DFT results

ordered SnI0.5Cl1.5 [C2/m] was studied in r2SCAN+rVV10 shifted to the HSE06 gap, where its refractive index in the long-wavelength limit equals 2.19, its high-frequency dielectric constant equals 4.77, its n(589 nm) equals 2.30, its static electronic birefringence equals 0.176, its birefringence at a wavelength of 589 nm equals 0.216 and its ν_d equals 13.
CsAsP2Se7 [C2] was studied in r2SCAN+rVV10, where its energy spacing of the two uppermost valence bands equals 0.29 eV.
Within r2SCAN + spin-orbit coupling, K2Bi2SnS6 [C2/m] is found to have a VB spin splitting of 0.00 meV, a valence-band spin-splitting coefficient α of 0.00 eV Å, a SOC-induced conduction-band spin splitting of 0.00 meV and a SOC-induced spin-splitting parameter α (conduction band) of 0.00 eV Å.
Li2PrTbO2Se2 [P4mm] was studied in hybrid DFT (HSE06) (remark: 4f levels left out), where its calculated E_g (direct) equals 3.51 eV.
Within DFT (r2SCAN), ScPtAl [Pnma] is found to have a Sc 3d projected DOS at the Fermi level (states/eV per Sc atom) of 0.61, a Pt 5d projected DOS at the Fermi level (states/eV per Pt atom) of 0.13 and an Al 3p projected DOS at the Fermi level (states/eV per Al atom) of 0.37.
Within DFT (r2SCAN), Ti3Fe8In [R3m] is found to have a D(E_F) of 0.50 per eV per atom.
Within r2SCAN+rVV10 shifted to the HSE06 gap, In2HfF6 [P-3m1] is found to have a direct absorption onset at α = 1 μm⁻¹ of 4.50 eV, a calculated blueshift of the absorption onset from the bandgap of 0.61 eV, a direct absorption onset at α = 10 μm⁻¹ of 4.60 eV, a coefficient of direct absorption for 589 nm light of 0.00 per μm and a theoretical maximum power conversion efficiency of a 0.5 μm thick solar cell from direct absorption of 0.0 %.
Within DFT (r2SCAN), Y2HfRh5B2 [P4/mbm] is found to have a D(E_F) of 0.23 per eV per atom.
SrAg2In6 [P4/mmm] was studied in DFT (r2SCAN), where its D(E_F) equals 0.43 per eV per atom.
Within r2SCAN+U, Li2GeVO5 [P4/nmm] is found to have a bulk elastic modulus of 104 GPa.
Ba2In3Sn [Pmm2] was studied in DFT (r2SCAN), where its L* equals 72, its CIE a* equals 10, its CIELAB yellow-blue coordinate b* equals -2 and its C*_ab equals 10.
Tl3Tm3PaS8 [R-3m] was studied in r2SCAN+rVV10, where its formation energy from the elements equals -1.75 eV per atom.
Within r2SCAN+U, Rb2MgV3F12 [C2/m] is found to have a saturation magnetization of 0.29 T and a DOS spin polarization at E_F of 100 %.
Zr4InC2Sb [P-6m2] was studied in DFT (r2SCAN), where its ⟨V_Bader⟩(Zr) equals 14.3 Å3, its ⟨V_Bader⟩(In) equals 29.8 Å3, its ⟨V_Bader⟩(C) equals 15.2 Å3 and its ⟨V_Bader⟩(Sb) equals 28.4 Å3.
Sr3PBr3 [I4132] was studied in r2SCAN+rVV10, where its electron DOS mass m_de equals 1.0 m₀, its effective conduction band density of states (300 K) equals 2.6e+19 cm^-3, its energy separation between the two lowest conduction bands equals 0.00 eV, its m_h* equals 11 m₀, its valence band DOS mass equals 10 m₀ and its valence-band effective DOS at 300 K equals 8.3e+20 cm^-3.
Within r2SCAN+U, Cu2Ti3Sb(PO4)6 [R3] is found to have a P–O nearest-neighbor distance of 1.50 Å, a Ti–O nearest-neighbor distance of 1.90 Å, a Sb–O nearest-neighbor distance of 1.95 Å and a Cu–O nearest-neighbor distance of 2.25 Å.